{"formula": "cubic scandia", "sg": "Ia3̄", "case": "defect pair of a Zr-for-Sc substitution and a Zr-for-Sc substitution, lowest formation energy configuration for each q", "xc": "DFT-HSE06", "remark": "the supercell may bias an open shell's anisotropy; not checked against measurements", "(0/-1) charge transition level above the VBM at -1.5% hydrostatic volume change [eV]": 5.564, "(0/-1) charge transition level above the VBM at +1.5% hydrostatic volume change [eV]": 5.473, "defect level (0/-1) above E_v with -2% biaxial strain in the (001) plane, in the energetically preferred orientation [eV]": 5.519, "defect level (0/-1) above E_v with +2% biaxial strain in the (001) plane, in the energetically preferred orientation [eV]": 5.360, "thermodynamic transition level (0/-1) relative to the valence band maximum, uniaxial stress along [110] giving -1% strain, energetically preferred orientation [eV]": 5.509, "thermodynamic transition level (0/-1) relative to the valence band maximum, uniaxial stress along [110] giving +1% strain, energetically preferred orientation [eV]": 5.485}
{"formula": "amorphous In-Ga-Zn-O (In:Ga:Zn = 1:1:2)", "case": "O atom (bonded to 2 Ga and 1 Zn; 3.16 Å from the defect) at an O vacancy (charge 0; the missing O was bonded to 2 Ga and 1 Zn; nearest metals Zn at 1.5 Å, Ga at 1.8 Å, Ga at 2.1 Å, Zn at 3.1 Å and Zn at 3.3 Å)", "xc": "DFT-r2SCAN", "remark": "such values missed their lab check; a learned potential made the glass; includes a lasting rearrangement of the glass", "¹⁷O quadrupole coupling C_Q (eQV_zz/h) [MHz]": 4.73, "η (EFG)": 0.38}
{"formula": "Ta(CH₃)₃Cl₂* + NH* formation from Ta(CH₃)₃(NH)Cl₂* on the (101̄1) plane of ε-TaN with a terminating N layer", "xc": "rev-vdW-DF2", "remark": "this method missed its lab check; no saddle, and the path may rise further", "barrier along the proposed path, relative to the adsorbed reactant [eV]": 1.93}
{"formula": "reaction Ru(Me-amd)(CO)* → Ru(CO)* + Me-amd* on Ru(10-15) precovered with 11.8 O per nm²", "case": "1.35 nm² cell, Me-amd: N,N'-dimethylacetamidinate", "xc": "harmonic transition-state theory on RPBE//rev-vdW-DF2", "remark": "the saddle has no imaginary mode on a rigid slab; the search may have missed a lower arrangement of the layer; DFT didn't follow the whole path", "log10 k_fwd (s⁻¹) at 200 °C": -10.7, "log10 k_fwd (s⁻¹) at 300 °C": -7.0, "log10 k_fwd (s⁻¹) at 400 °C": -4.3}
{"formula": "Ge (germanium)", "case": "defect pair of a Ga substitutional and interstitial O, experimental lattice constant, charge state -1, C1 symmetry (close to Cs)", "xc": "DFT-r2SCAN", "mean O–Ge distance over 2 neighbors of the defect O atom in a 64-site cell with one k-point [angstrom]": 1.784, "total spin moment m_spin [Bohr magnetons]": 0}
{"formula": "product complex of the gas-phase ligand exchange MoO2(acac)2 + BH3 → MoH(O)2(acac) + BH2OC(CH3)(CHC(CH3)(O))", "case": "singlet; acac: acetylacetonate", "xc": "ωB97X-D3(BJ)", "entropy relative to the separated reactants at 298 K and 1 bar [J/(mol K)]": -140.1, "length of the additional Mo-H bond between the two reactants [angstrom]": 2.30, "bond order (Mayer) of the additional Mo···H bonding interaction between the reactants": 0.14, "Hirshfeld charge of the first reactant fragment [e]": 0.22}
{"formula": "rutile MgF2", "sg": "P42/mnm", "case": "Er on Mg's site", "xc": "DFT-r2SCAN", "erbium Bader net charge at a total defect charge of +1 [e]": 2.38}
{"formula": "alpha-Al2O3", "sg": "R-3c", "case": "interstitial Pt, net spin 0 μB at charge 0 and 1 μB at charge -1, in a metastable form at charge 0", "xc": "DFT-HSE06", "remark": "one charge is never the lowest (negative U); one vibration describes it poorly; from an extrapolated curve; such barriers missed their lab check, and real ones can be far lower", "classical electron-capture energy barrier from the crossing of the configuration-coordinate curves, initial charge 0 [eV]": 0.06, "Marcus barrier for conduction-band electron capture by the 0 charge state [eV]": 0.00}
{"formula": "MgO(111) after surface hydroxylation, with 13.1 OH/nm² in bridging positions", "case": "C atom (bonded to 3 H and Ga; one of 3 alike) of intact adsorbed GaMe3, surface coverage 1.09 nm⁻²", "xc": "r2SCAN on r2SCAN+rVV10 geometries", "ground-state Bader charge of C [e]": -0.39, "Bader charge on core-ionised C, counting the hole's positive charge [e]": -1.21, "change in adsorbate Bader electron population from the ground state to the core-hole state (overestimates electron transfer)": 0.09, "initial-state C 1s CLS range over like atoms (max − min) [eV]": 0.11}
{"formula": "the reactant complex of the gas-phase abstraction Ti(CH3)2Cp2 + O → Ti(CH2)(CH3)Cp2 + OH", "case": "triplet", "xc": "r2SCAN-D4//ωB97X-D3(BJ)", "remark": "not checked against measurements", "enthalpy minus the summed enthalpies of the isolated reactants, all at 298 K [kJ mol⁻¹]": -12.1}
{"formula": "the reaction Ru(acac)(CO)2* → Ru(CO)2* + acac* on Al/Ru-terminated RuAl(110)", "case": "acac: acetylacetonate", "xc": "harmonic transition-state theory on RPBE//rev-vdW-DF2", "remark": "DFT didn't follow the whole path", "log10 k_fwd (s⁻¹) at 200 °C": 1.7, "log10 k_fwd (s⁻¹) at 300 °C": 3.6, "log10 k_fwd (s⁻¹) at 400 °C": 4.9, "log10 of the reverse rate coefficient in s⁻¹ per surface site at 300 °C, for unit coverages of the reacting species": 6.0}
{"formula": "TaN(001)/a-Al₂O₃/TaN(001) stack with 4.8 extra O atoms per nm²", "case": "Ta atom (bonded to 1 O at 2.02 Å and 5 N at 2.14 to 2.34 Å; bonded to the added O; 4.3 Å into the electrode from the electrode's other outer plane) at interstitial O (3.3 Å into the electrode from the electrode's outer plane) in a stack", "xc": "PBEsol ΔSCF on r2SCAN geometries", "remark": "atoms' shifts narrowly missed their lab check; one small model of the interface; the stack has a lower, rebuilt form; includes a wider rearrangement of the stack", "offset of the solid's Fermi-referenced Ta 4f binding energy from the vacuum-referenced Ta 4f ionization energy of gaseous TaF₅ [eV]": -11.35, "ΔE_B(Ta 4f) relative to the electrode-interior average without the defect [eV]": -0.07, "initial-state part of ΔE_B(Ta 4f) w.r.t. the mean E_B of interior electrode sites with the defect absent [eV]": -0.10, "final-state contribution to the Ta 4f core-level shift relative to the mean line inside the electrode without the defect [eV]": 0.03}
{"formula": "3C-silicon carbide", "sg": "F4̄3m", "case": "defect pair of a B-for-Si substitution and C on the Si site, 3C polytype, charge +1, Cs symmetry, atom: the defect's B, with 3 C as neighbours", "xc": "DFT-r2SCAN", "remark": "the structure may be metastable in r2SCAN", "Einstein wavenumber ν̃_E in the stiffest direction with the remaining atoms held fixed [cm⁻¹]": 753, "single-atom vibrational frequency along the axis of intermediate stiffness with all other atoms frozen [cm⁻¹]": 747, "Einstein wavenumber along the softest principal axis (all other atoms fixed) [cm⁻¹]": 598}
{"formula": "atomic I adsorbed on Si-terminated CoSi2(111) precovered with 2.7 Me-amd per nm²", "case": "1.49 nm² cell, Me-amd: N,N'-dimethylacetamidinate", "xc": "rev-vdW-DF2", "remark": "this method missed its lab check on clean surfaces; the layer rearranges into a lower form than its reference; the layer has a lower arrangement that the search missed; the clean surface's cell may differ in width", "shift in adsorption energy vs. the clean surface (positive if weaker) [eV]": -0.29}
{"formula": "amorphous In-Ga-Zn-O (In:Ga:Zn = 3:2:1)", "case": "In atom (bonded to 6 O; 3.41 Å from the defect) at interstitial H (charge +1; as a hydroxyl; nearest metals Ga at 2.4 Å, In at 2.6 Å, Ga at 2.7 Å, Ga at 3.1 Å and Ga at 3.2 Å)", "xc": "DFT-r2SCAN", "remark": "such values missed their lab check, which had only other elements; a learned potential made the glass; includes a lasting rearrangement of the glass", "¹¹⁵In nuclear quadrupole coupling constant (C_Q) [MHz]": 242, "η (EFG)": 0.17}
{"formula": "third intermediate along the aqueous, NH₃-aided hydrolysis pathway of silicon nitride, modeled as Si-N bond cleavage in the Si(NH₂)F₂-N(SiH₃)₂ cluster", "case": "3 further explicit waters, etchant at 1 mol/L, associative path; at this point: adduct", "xc": "ωB97M-V/SMD//B3LYP-D4", "Wiberg bond index (WBI) for the Si-N bond to the departing group": 0.75, "net atomic charge of the silicon centre from intrinsic atomic orbitals [e]": 1.89, "leaving N atom charge (IAO) [e]": -1.32, "WBI(Si–O, new bond)": 0.77}